Computed values

Q: What does Stillinger-Weber (force field) give for a 2D form of molybdenum ditelluride (+1% biaxial strain in its plane)?
A: The lowest zone-center optical phonon frequency (negative if imaginary) is 116.9 cm-1.

Q: What does SevenNet-0 (machine-learned potential) give for tungsten trisulfide [Pm-3m] (+4.5% biaxial strain in the (001) plane)?
A: The lowest zone-center optical phonon frequency (negative if imaginary) is -270.6 cm-1.

Q: What does PBEsol give for lithium indium oxide [I41/amd] (+1.2% biaxial strain in the (001) plane)?
A: The lowest zone-center optical phonon frequency (negative if imaginary) is 138.8 cm-1, the one-third of the trace of the high-frequency dielectric tensor is 4.474, the long-wavelength index of refraction (isotropic average) is 2.115 and the birefringence (ne − no) is -0.024.

Q: What does PBE+D3(BJ) give for 2H-tungsten diselenide (-2% biaxial strain in the (0001) plane)?
A: The lowest zone-center optical phonon frequency (negative if imaginary) is 27.79 cm-1.

Q: What does PET-OMAD-S (machine-learned potential) give for the indium gallium antimonide In3Ga4Sb7 [R3m]?
A: The lowest zone-center optical phonon frequency (negative if imaginary) is 21.55 cm-1.

Task: estimate the CHGNet 0.3.0 (machine-learned potential) result for the barium bismuth vanadium oxide Ba2BiVO6 [P4/mmm].
Answer: lowest zone-center optical phonon frequency (negative if imaginary) -261.2 cm-1

Task: estimate the PET-OMat-S (machine-learned potential) result for Al2AsSb [P3m1] (-2% biaxial strain in the (0001) plane).
Answer: lowest zone-center optical phonon frequency (negative if imaginary) 54.51 cm-1

Task: estimate the SevenNet-l3i5 (machine-learned potential) result for Sn2HfTiO6 [Amm2].
Answer: lowest zone-center optical phonon frequency (negative if imaginary) -93.28 cm-1

Task: estimate the PBE result for hcp iridium [P63/mmc].
Answer: lowest zone-center optical phonon frequency (negative if imaginary) 122.1 cm-1

Q: What does r²SCAN+rVV10 give for In2S3 [R-3m] (+1.5% biaxial strain in the (0001) plane)?
A: The lowest zone-center optical phonon frequency (negative if imaginary) is -94.01 cm-1.

Q: What does PET-MAD-S 1.6 (machine-learned potential) give for hafnium titanate [I-4m2] (+1.5% biaxial strain in the (001) plane, other dimensions held)?
A: The lowest zone-center optical phonon frequency (negative if imaginary) is -206.6 cm-1.

Task: estimate the MACE-MPA-0 (machine-learned potential) result for Li2RhInO4 [P-3m1].
Answer: lowest zone-center optical phonon frequency (negative if imaginary) -130.7 cm-1